When stibnite antimony trisulfide (Pnma, orthorhombic) is calculated with optB86b-vdW, the longitudinal sound velocity is 3.41 km s⁻¹, the transverse acoustic velocity is 1.93 km s⁻¹ and the Debye temperature (Θ_D) is 213 K. Experiment gives it a Debye temperature of 310 K (orthorhombic).

When type-II clathrate Na3Si17 is calculated with vdW-DF2, the longitudinal sound velocity is 7.43 km s⁻¹, the transverse acoustic velocity is 4.50 km s⁻¹ and the Debye temperature (Θ_D) is 534 K. Experimentally, it has a Debye temperature of 575 K (type-II clathrate, calorimetric, heat capacity).